Calculated properties

[HSE06 hybrid DFT] Al3InP4 (P-43m) (remark: doubtful: it includes the strain energy of another functional's geometry): mixing enthalpy with respect to F4̄3m InP and F4̄3m AlP = 10.33 meV per atom